According to LDA, Co4Fe3Ni (P-4m2) (at p = 12 GPa) (remark: doubtful) has a theoretical band-gap energy of 0.00 eV.